Calculations on Ti substituting for Sc at the coincidence interface of Al3Sc(111) with Ta-terminated WC-type TaN(0001) (one solute atom per 0.87 nm², matched at 1:4 surface cells, rotated by 0°, TaN strained by -1.6% and -1.6%) with r2SCAN meta-GGA (remark: not checked against measurements; an idealized interface, with no sites tried inside the TaN; the host has moments that may be an artifact; the conductor would break within itself first) yield a surface segregation energy from a substitutional site in bulk Al3Sc to the TaN fracture surface (negative if favorable) of 2.06 eV.